Calculated properties

r2SCAN meta-GGA gives Gd-doped wurtzite AlN with Gd on 33.3% of cation sites ((0001) film at +1% biaxial strain, one quasi-random Al32Gd16N48 cell) (remark: the same calculation in r2SCAN+rVV10 missed its lab check) an optical dielectric constant normal to the c-axis of 5.40 and an electronic contribution-only relative permittivity ε∞,33, 3 ∥ c of 5.45.

ωB97M-V/SMD//B3LYP-D4 predicts that the first intermediate in the aqueous cleavage of the Si-Si bond of SiH2(OH)-SiH3 (a cluster model of silicon) by OH⁻ (3 further explicit waters, etchant at 1 mol/L, associative path; at this point: adduct) has a Wiberg bond index (WBI) for the Si-Si bond to the departing group of 0.92, a central Si atomic charge (IAO) of 0.90 e and an IAO atomic charge on the departing Si atom of 0.26 e.

r2SCAN on r2SCAN+rVV10 geometries gives a surface O atom (bonded to Si, and to Si of the adsorbate; 0.4 Å below the adsorbate-free surface's top heavy atom) beside the adsorbed product of the step O-Si(nPr)Cl2* + H2O → O-Si(nPr)Cl(OH)* + HCl (earlier: Si(nPr)Cl3 binds at O-H and loses Cl as HCl) on α-cristobalite SiO2(101) with 4.9 single silanols per nm² (coverage 0.61 per nm²) (remark: the product may have lower forms) a Q_Bader of O (ground state) of -1.64 e and a QTAIM charge of O in the presence of the core hole, including the hole's charge of -0.92 e.

r2SCAN-D4/SMD//B3LYP-D4 gives Si–O scission (cluster: Si(CH₃)₂(OH)-OSi(OH)₃, model for: low-k OSG, etchant: aq. OH⁻) (3 further explicit waters, etchant at 1 mol/L, associative path) (remark: this method missed its lab check) a Gibbs free energy barrier at 25 °C (largest rise from the reactants or any preceding minimum) of 83.6 kJ/mol and a lg(k/s⁻¹) per bond from Eyring theory at 25 °C and c(etchant) = 1 mol/L of -1.8.

HSE06 (relaxed in HSE06) gives substitutional F on the O site in amorphous In-Zn-O (In:Zn = 5:1) (at an O site originally bonded to Zn at 1.90 Å, In at 2.09 Å, In at 2.22 Å) (remark: a learned potential made the glass; not checked against measurements; one site in one model) a V_O filling energy per ½F₂ (charge 0 vacant, +1 occupied, εF at the CBM, negative if energy is released) of -6.40 eV and a V_O filling energy per ½F₂ (charge +2 vacant, +1 occupied, εF at the CBM, negative if energy is released) of -3.49 eV.

r2SCAN ΔSCF gives the metal atom (of those within 4 Å) whose 1s level changes most at an O vacancy (charge +2) in amorphous In-Ga-Zn oxide (In:Ga:Zn = 5:1:3) (remark: not checked against measurements; a learned potential made the glass; some sites aren't minima in HSE06; some sites include a lasting rearrangement of the glass) a 1σ spread of the In 3d core-level binding-energy shift over 10 sites where that atom is In of 0.30 eV.

HSE06 on r2SCAN geometries gives an O atom (bonded to 1 In and 3 Zn at 1.95 to 2.17 Å) in amorphous In-Ga-Zn-O (In:Ga:Zn = 2:1:2) (defect-free, quenched sample 3) (remark: such values missed their lab check; a learned potential made the glass) a ¹⁷O quadrupolar coupling constant C_Q of 1.18 MHz.

RPBE on rescaled r2SCAN geometries gives an excess chlorine atom in a-Ti₃₅Si₂₂N₄₃ (in one cell, at the highest saddle of the easiest endless path, with nearby atoms Si 2.52, Ti 2.54, N 2.60, Si 2.61, Ti 2.61, Ti 2.62, N 2.64, N 2.81, N 2.87, Ti 3.02 Å away, without zero-point energy) (remark: not checked against measurements; the chain of hops may not join up in DFT; for H in metallic glasses such barriers are mostly above the measured ones; a learned potential made the glass) a per-atom permeation barrier relative to gaseous Cl₂ of 2.19 eV.